Computed values

Formula, Space group, System, lab value, Method, Result
In4PAsSb2, #160, "biaxial ε_∥ = -1%, (0001) plane", -, GGA-PBEsol, lattice parameter a 4.376 Å; c lattice constant 43.73 Å; volumetric mass density 5.556 g/cm3; mean NN distance 2.644 Å; d_min(In–first shell) 2.545 Å; longest In–X distance (X = first-shell neighbor) 2.821 Å
face-centered cubic Co, -, -, "a = 3.55 Å (fcc, 298 K), density 8.8 g/cm³ (fcc, 298 K)", GGA-PBE, lattice parameter a 3.516 Å; volumetric mass density 9.006 g/cm3; mean NN distance 2.486 Å
alpha-GaPO4, -, "biaxial ε_∥ = -1.2%, (0001) plane", "unstrained GaPO4 (trigonal (quartz form), P3121): density 3.54 g/cm³ (X-ray density); unstrained GaPO4 (α-quartz structure, P3121): a = 4.874, c = 11.033 Å (173 K, diffraction)", GGA-PBE, lattice parameter a 4.950 Å; c lattice constant 11.32 Å; volumetric mass density 3.415 g/cm3; mean NN distance 1.595 Å; d_min(P–first shell) 1.547 Å; longest P–X distance (X = first-shell neighbor) 1.547 Å
WVS4, P-6m2, -1% uniaxial strain along [1-100], -, PBE+D3(BJ), lattice parameter a 3.125 Å; c lattice constant 11.86 Å; volumetric mass density 5.975 g/cm3; mean NN distance 2.365 Å; d_min(S–first shell) 2.334 Å; longest S–X distance (X = first-shell neighbor) 2.405 Å
Pb3Zn2SeTe4, C2/m, -, -, r2SCAN meta-GGA, lattice parameter a 16.84 Å; unit cell dimension b 4.445 Å; c lattice constant 11.15 Å; volumetric mass density 6.898 g/cm3; mean NN distance 2.732 Å; lattice angle β of the conventional cell 129.3 deg
CdZn2O3, #44, "biaxial ε_∥ = +0.75%, (100) plane", -, GGA-PBE, lattice parameter a 3.341 Å; unit cell dimension b 10.27 Å; c lattice constant 4.851 Å; volumetric mass density 5.808 g/cm3; mean NN distance 2.043 Å; d_min(Zn–first shell) 2.002 Å
Ti8CN7, #65, "biaxial ε_∥ = +2%, (001) plane", -, r2SCAN meta-GGA, lattice parameter a 6.130 Å; unit cell dimension b 12.27 Å; c lattice constant 4.215 Å; volumetric mass density 5.165 g/cm3; mean NN distance 2.108 Å; d_min(Ti–first shell) 2.107 Å
TiMnSi2, #4, under uniaxial strain of -0.5% in the [001] direction, -, GGA-PBEsol, lattice parameter a 4.653 Å; unit cell dimension b 4.766 Å; c lattice constant 4.637 Å; volumetric mass density 5.138 g/cm3; mean NN distance 2.360 Å; d_min(Mn–first shell) 2.261 Å
CdGeS2, #140, -, -, rev-vdW-DF2, lattice parameter a 8.400 Å; c lattice constant 5.866 Å; volumetric mass density 3.999 g/cm3; mean NN distance 2.451 Å
Al7P3As2Sb2, #160, "biaxial ε_∥ = -1.5%, (0001) plane", -, r2SCAN meta-GGA, lattice parameter a 3.988 Å; c lattice constant 70.23 Å; volumetric mass density 3.477 g/cm3; mean NN distance 2.425 Å; d_min(P–first shell) 2.365 Å; longest P–X distance (X = first-shell neighbor) 2.417 Å
VSO3F, #14, -, -, PBE+U, lattice parameter a 5.022 Å; unit cell dimension b 5.366 Å; c lattice constant 12.12 Å; lattice angle β of the conventional cell 104.5 deg
Sc2Ge2S5, -, 2D slab, -, r2SCAN meta-GGA, lattice parameter a 3.775 Å; mean NN distance 2.597 Å; geometric thickness (center to center of the outermost atoms) 12.12 Å
In4Al2P3Sb3, Cm, +3% biaxial strain in the (001) plane, -, GGA-PBEsol, lattice parameter a 19.21 Å; unit cell dimension b 4.438 Å; c lattice constant 8.399 Å; volumetric mass density 4.639 g/cm3; mean NN distance 2.590 Å; d_min(In–first shell) 2.572 Å
Si8GeCSn6, #8, under uniaxial strain of +2.4% in the [001] direction, -, GGA-PBE, lattice parameter a 14.23 Å; unit cell dimension b 8.203 Å; c lattice constant 8.229 Å; volumetric mass density 4.317 g/cm3; mean NN distance 2.375 Å; d_min(C–first shell) 2.016 Å
Ga5As2Sb3, #160, "biaxial ε_∥ = +1%, (0001) plane", -, GGA-PBEsol, lattice parameter a 4.245 Å; c lattice constant 51.11 Å; volumetric mass density 5.394 g/cm3; mean NN distance 2.548 Å; d_min(Sb–first shell) 2.617 Å; longest Sb–X distance (X = first-shell neighbor) 2.656 Å
MgZn2O3, C2/m, +0.8% uniaxial strain along [100], -, GGA-PBEsol, lattice parameter a 15.74 Å; unit cell dimension b 3.011 Å; c lattice constant 5.189 Å; volumetric mass density 5.823 g/cm3; mean NN distance 2.111 Å; d_min(Mg–first shell) 2.100 Å